Simulation summary

1. rhombohedral GaAl₃O₆ (space group #146): HSE06 complexity factor of the electrons in HSE06 1, electron mass in HSE06, in the lightest direction 0.39 mₑ, electron mass in HSE06, in the heaviest direction 0.41 mₑ, assured complexity factor of the electrons in HSE06 1, assured density-of-states mass of the electrons in HSE06 0.39 mₑ, least vertical distance from the electrons' band to the next, near its edge, in HSE06, up to 5 eV 3.27 eV
2. trigonal MgBe₂N₂ (space group #164): HSE06 complexity factor of the electrons in HSE06 7, electron mass in HSE06, in the lightest direction 0.46 mₑ, electron mass in HSE06, in the heaviest direction 1.29 mₑ, least vertical distance from the electrons' band to the next, near its edge, in HSE06 2.1 eV, assured complexity factor of the electrons in HSE06 7, assured density-of-states mass of the electrons in HSE06 2.13 mₑ
3. thortveitite-type indium disilicate: HSE06 complexity factor of the electrons in HSE06 1, electron mass in HSE06, in the lightest direction 0.37 mₑ, electron mass in HSE06, in the heaviest direction 0.43 mₑ, assured complexity factor of the electrons in HSE06 1, assured density-of-states mass of the electrons in HSE06 0.39 mₑ, least vertical distance from the electrons' band to the next, near its edge, in HSE06, up to 5 eV 3.53 eV
4. hexagonal PbAs₂O₆ (space group #193): HSE06 complexity factor of the electrons in HSE06 1, electron mass in HSE06, in the lightest direction 0.37 mₑ, electron mass in HSE06, in the heaviest direction 0.40 mₑ, least vertical distance from the electrons' band to the next, near its edge, in HSE06 1.18 eV, assured complexity factor of the electrons in HSE06 1, assured density-of-states mass of the electrons in HSE06 0.37 mₑ